Sr3MoO6 in R-3, interstitial C by r2SCAN, against HSE06's band edges → donor ionisation energy (E$_C$ − E$_D$) 0.70 eV, deepest defect energy level (above the VBM or below the CBM, whichever is closer) 1.70 eV
cubic ZnBe$_3$Se$_4$ (zinc beryllium selenide) in #215, Tl dopant on a Zn site by r2SCAN, against HSE06's band edges → donor ionisation energy (E$_C$ − E$_D$) 1.22 eV, acceptor charge transition level referenced to the VBM 2.84 eV, deepest defect energy level (above the VBM or below the CBM, whichever is closer) 1.22 eV